Simulation summary

At the r2SCAN meta-GGA level, the Ta-Ru-Al compound TaRuAl (P-62m) (remark: doubtful) shows a 300 K lattice-scattering resistivity in the basal plane of 105.7 μΩ·cm, a c-axis electron-phonon resistivity at 300 K of 172.6 μΩ·cm, an electron-phonon mass enhancement parameter λ of 0.576 and an electron mean free path (EMFP) at 300 K of 4.564 nm.
According to r2SCAN meta-GGA, the W-Pt compound WPt3 (P4/mmm) has a 300 K lattice-scattering resistivity in the basal plane of 7.642 μΩ·cm, a c-axis electron-phonon resistivity at 300 K of 20.21 μΩ·cm, an electron-phonon mass enhancement parameter λ of 0.425 and an electron mean free path (EMFP) at 300 K of 8.336 nm.
At the DFT (PBEsol) level, the Rh-Cu compound RhCu (P4mm) (fixed PtCu cell) shows a 300 K lattice-scattering resistivity in the basal plane of 18.17 μΩ·cm, a c-axis electron-phonon resistivity at 300 K of 27.04 μΩ·cm, an electron-phonon mass enhancement parameter λ of 0.338 and an electron mean free path (EMFP) at 300 K of 4.511 nm.
According to DFT (PBEsol), fluorite-type CoSi2 (uniaxially strained by -3% along [111]) has a 300 K lattice-scattering resistivity in the basal plane of 9.402 μΩ·cm, a c-axis electron-phonon resistivity at 300 K of 9.234 μΩ·cm, an electron-phonon mass enhancement parameter λ of 0.395 and an electron mean free path (EMFP) at 300 K of 10.49 nm. As measured, unstrained CoSi2 (Fm-3m) has a resistivity of 15 μΩ cm (single crystal, 298 K, high residual resistivity from defects). As measured, unstrained CoSi2 (fluorite, Fm-3m) has a resistivity of 15 μΩ cm (298 K, approximate).
At the DFT (PBEsol) level, the aluminum niobium boride AlNb2B6 (P6/mmm) shows a 300 K lattice-scattering resistivity in the basal plane of 12.80 μΩ·cm, a c-axis electron-phonon resistivity at 300 K of 19.76 μΩ·cm, an electron-phonon mass enhancement parameter λ of 0.505 and an electron mean free path (EMFP) at 300 K of 8.135 nm.
According to r2SCAN meta-GGA, the Zr-Ga-Al compound ZrGaAl (P4/nmm) has a 300 K lattice-scattering resistivity in the basal plane of 27.14 μΩ·cm, a c-axis electron-phonon resistivity at 300 K of 24.16 μΩ·cm, an electron-phonon mass enhancement parameter λ of 0.332 and an electron mean free path (EMFP) at 300 K of 8.200 nm.
At the r2SCAN meta-GGA level, rhombohedral perovskite LaCuO3 shows a 300 K lattice-scattering resistivity in the basal plane of 28.07 μΩ·cm, a c-axis electron-phonon resistivity at 300 K of 26.73 μΩ·cm, an electron-phonon mass enhancement parameter λ of 0.404 and an electron mean free path (EMFP) at 300 K of 6.549 nm.
At the r2SCAN meta-GGA level, PdAuIn2 (P-3m1) shows a 300 K lattice-scattering resistivity in the basal plane of 7.181 μΩ·cm, a c-axis electron-phonon resistivity at 300 K of 16.89 μΩ·cm, an electron-phonon mass enhancement parameter λ of 0.519 and an electron mean free path (EMFP) at 300 K of 12.29 nm.
According to r2SCAN meta-GGA, the Hf-Zr-Cu compound HfZrCu2 (P4mm) has a 300 K lattice-scattering resistivity in the basal plane of 17.30 μΩ·cm, a c-axis electron-phonon resistivity at 300 K of 26.29 μΩ·cm, an electron-phonon mass enhancement parameter λ of 0.380 and an electron mean free path (EMFP) at 300 K of 6.186 nm.
According to r2SCAN meta-GGA, CaNiCN (P4/nmm) has a 300 K lattice-scattering resistivity in the basal plane of 41.43 μΩ·cm, a c-axis electron-phonon resistivity at 300 K of 62.67 μΩ·cm, an electron-phonon mass enhancement parameter λ of 0.452 and an electron mean free path (EMFP) at 300 K of 4.297 nm.
At the r2SCAN meta-GGA level, the Nb-Mo compound NbMo3 (P42/mmc) shows a 300 K lattice-scattering resistivity in the basal plane of 34.58 μΩ·cm, a c-axis electron-phonon resistivity at 300 K of 35.47 μΩ·cm and an electron mean free path (EMFP) at 300 K of 3.842 nm.
According to r2SCAN meta-GGA, BaAgSiGe2 (I4mm) has a 300 K lattice-scattering resistivity in the basal plane of 14.37 μΩ·cm, a c-axis electron-phonon resistivity at 300 K of 96.08 μΩ·cm, an electron-phonon mass enhancement parameter λ of 0.402 and an electron mean free path (EMFP) at 300 K of 10.21 nm.